Calculated properties

## Mn(VO)2(PO4)2·4H2O (I4/m, tetragonal)
r²SCAN+U results
quadrupole coupling size (V): 13.6 MHz
highest NQR line (V): 2.91 MHz
field gradient Vzz (H): 3.58 ×10²¹ V/m²
field gradient's asymmetry (H): 0.10
quadrupole coupling size (H): 0.247 MHz
highest NQR line (H): 0.191 MHz

## Cs3Ce2AcSe6 (C2/m, monoclinic)
r²SCAN+rVV10 results
net moment: 0.00 μB per atom